First-principles data

compound; space group; case; theory; result; expt.
Ge3Si3N8; R3, #146; Ga dopant on a Ge site, 1 in 6; r2SCAN; "unit-cell parameter a 9.387 angstrom; unit-cell edge length c 5.761 angstrom; average distance from the dopant site to its 4 nearest neighbors 1.894 angstrom; relative change in mean atomic volume 0.854 %"; -
Sr2Pb2O3S; Fmm2, #42; -; rev-vdW-DF2; "unit-cell parameter a 7.688 angstrom; unit-cell parameter b 10.50 angstrom; unit-cell edge length c 8.390 angstrom"; -
Li2BiNbO6; R-3, #148; W dopant on a Nb site, 1 in 4; PBE; "unit-cell parameter a 5.267 angstrom; unit-cell edge length c 14.59 angstrom; average distance from the dopant site to its 6 nearest neighbors 1.933 angstrom; relative change in mean atomic volume 0.724 %"; -
Cu2TlSe2; I4/mmm, #139; S dopant on a Se site, 25% S; r2SCAN; "unit-cell parameter a 3.833 angstrom; unit-cell edge length c 14.17 angstrom; average distance from the dopant site to its 4 nearest neighbors 2.324 angstrom; relative change in mean atomic volume -2.176 %"; -
MgZn7O8; Amm2, #38; N dopant on an O site (site 3 of 5), 6.25% N; PBEsol; "unit-cell parameter a 3.209 angstrom; unit-cell parameter b 12.84 angstrom; unit-cell edge length c 9.157 angstrom; average distance from the dopant site to its 4 nearest neighbors 1.949 angstrom; relative change in mean atomic volume 0.067 %"; -
α-Sn; Fd-3m; -; PBEsol; "unit-cell parameter a 6.523 angstrom; mass per unit volume 5.683 g/cm^3; average distance from each atom to its closest neighbor 2.824 angstrom; d_min (non-H atoms only) 2.824 angstrom"; a = 6.46 Å (gray tin, diamond, 298 K), density 5.75 g/cm³ (grey, diamond, 298 K)
Al5GaP2As3Sb; Cm, #8; Zn dopant on an Al site (next to 1 As, 1 P and 2 Sb), 20% Zn; r2SCAN; "unit-cell parameter a 15.07 angstrom; unit-cell parameter b 3.894 angstrom; unit-cell edge length c 9.683 angstrom; average distance from the dopant site to its 4 nearest neighbors 2.524 angstrom; relative change in mean atomic volume -1.109 %"; -
MoSeS; C2/m, #12; Cl dopant on a S site (site 2 of 2), 1 in 8; PBE+D3(BJ); "unit-cell parameter a 25.52 angstrom; unit-cell parameter b 3.209 angstrom; unit-cell edge length c 5.550 angstrom; average distance from the dopant site to its 3 nearest neighbors 2.491 angstrom; relative change in mean atomic volume -0.088 %"; -
HgCdS2; P6_3mc, #186; Se dopant on a S site (next to 3 Cd and 1 Hg), 1 in 16; PBEsol; "unit-cell parameter a 4.160 angstrom; unit-cell edge length c 13.55 angstrom; average distance from the dopant site to its 4 nearest neighbors 2.620 angstrom; relative change in mean atomic volume 0.848 %"; -
HfSnS4; Pc, #7; -; PBEsol; "unit-cell parameter a 5.963 angstrom; unit-cell parameter b 6.302 angstrom; unit-cell edge length c 6.364 angstrom; mass per unit volume 5.917 g/cm^3; average distance from each atom to its closest neighbor 2.537 angstrom; conventional unit cell angle β 93.04 °"; -
WMoSi4; P4/mmm, #123; -; PBE; "unit-cell parameter a 3.226 angstrom; unit-cell edge length c 7.877 angstrom; mass per unit volume 7.945 g/cm^3; average distance from each atom to its closest neighbor 2.611 angstrom; shortest interatomic contact 2.592 angstrom"; -
PdSeS; P2_1/c, #14; -; PBEsol; "unit-cell parameter a 5.606 angstrom; unit-cell parameter b 5.698 angstrom; unit-cell edge length c 7.416 angstrom; mass per unit volume 6.099 g/cm^3; average distance from each atom to its closest neighbor 2.281 angstrom; conventional unit cell angle β 91.29 °"; -
Sn2Sb2Te5; Cm, #8; Se dopant on a Te site (site 3 of 5), 1 in 20; r2SCAN; "unit-cell parameter a 13.88 angstrom; unit-cell parameter b 6.224 angstrom; unit-cell edge length c 9.848 angstrom; average distance from the dopant site to its 5 nearest neighbors 3.043 angstrom; relative change in mean atomic volume -0.672 %"; -
ZrSnS4; P-3m1, #164; Cl dopant on a S site (site 2 of 4), 1 in 24; PBE+D3(BJ); "unit-cell parameter a 3.659 angstrom; unit-cell edge length c 23.08 angstrom; average distance from the dopant site to its 3 nearest neighbors 2.751 angstrom; relative change in mean atomic volume 0.743 %"; -
Ti8C5; R-3m, #166; B dopant on a C site (site 2 of 3), 1 in 10; PBE; "unit-cell parameter a 6.167 angstrom; unit-cell edge length c 14.90 angstrom; average distance from the dopant site to its 6 nearest neighbors 2.219 angstrom; relative change in mean atomic volume 1.276 %"; -
InS; P63/mmc; Sn substituting for In, 1 in 16; PBE+D3(BJ); "unit-cell parameter a 3.886 angstrom; unit-cell edge length c 16.18 angstrom; average distance from the dopant site to its 4 nearest neighbors 2.671 angstrom; relative change in mean atomic volume 0.830 %"; -